Calculated properties

| formula | symmetry | method | result | expt. |
|---|---|---|---|---|
| As₄O₉Sm₂ | P1̄ | r²SCAN | Bader volume averaged over Sm sites 15.0 Å3; Bader volume averaged over As sites 18.6 Å3; Bader volume averaged over O sites 14.1 Å3 | - |
| Eu₂Mo₃O₁₂ | C2/c | r²SCAN | effective density of states at the valence band edge at 300 K 5e+20 cm⁻³; splitting between the top valence band and the next same-spin band 0.00 eV; energy offset to the valence-band maximum of the other spin channel 0.14 eV | - |
| RhSnTi | Cm | r²SCAN | m_e* (DOS) 7.2 m₀; N_c at 300 K 4.9e+20 cm⁻³; ΔE to next CB 0.17 eV; hole mass 1.5 m₀; valence band DOS mass 1.4 m₀; effective density of states at the valence band edge at 300 K 4.2e+19 cm⁻³ | - |
| C₈H₈Cl₂O₄S | P1̄ | r2SCAN+rVV10 | hydrostatic pressure coefficient of the energy gap -38.6 meV/GPa; calculated V(dE_g/dV) 0.48 eV; calculated change in the smallest direct energy gap per unit volumetric strain 0.41 eV; hydrostatic bulk modulus 12.5 GPa | - |
| La4ZnAl | C2/m | r²SCAN | C46 2.4 GPa | - |
| AgAl₃Au₄Y₂ | P4̄m2 | r²SCAN | Y 4d electron count per atom (filled states) 2.0; yttrium 4d band centre (filled states only, Fermi level at zero) -2.37 eV; Ag 4d electron count per atom (filled states) 9.8; silver 4d band centre (filled states only, Fermi level at zero) -4.93 eV; Au 5d electron count per atom (filled states) 9.6; gold 5d band centre (filled states only, Fermi level at zero) -5.43 eV | - |
| Hf5Co4 | C2/m | r²SCAN | interband contribution to ε_2 at 3 eV 15; interband contribution to ε_2 at 5 eV 9.6 | - |
| BaHo₄O₁₇Si₅ | P2₁/m | r²SCAN | C44 46.6 GPa; C55 64.7 GPa; C66 66.9 GPa; C15 9.9 GPa; C25 19.3 GPa; C35 -17.9 GPa | - |
| BaTiO3 | C2/m | r²SCAN | energy above the ground-state hull 118 meV per atom; E_coh per atom 6.34 eV per atom; mass per unit volume 4.71 g cm⁻³ | BaTiO3 (perovskite, P4mm): density = 6 g/cm³ (approximate) |
| C₇H₁₀OS₄Si | P1̄ | r2SCAN + spin-orbit coupling | hole-band spin splitting 0.00 meV; valence-band spin-splitting strength α_v 0.00 eV Å; CB spin splitting 0.00 meV; coefficient α of the linear-in-k spin splitting in the conduction band 0.00 eV Å | - |
| C₉H₉NO₄ | P1̄ | r2SCAN+rVV10 | N 2p electron count per atom (filled states) 1.9; centroid of the occupied N 2p PDOS (E_VBM = 0) -7.88 eV | - |
| C₃Cu₂S₃ | P1̄ | r²SCAN | C44 61.9 GPa; C55 16.0 GPa; C66 20.8 GPa; C14 6.3 GPa; C15 -5.3 GPa; C16 -3.4 GPa | - |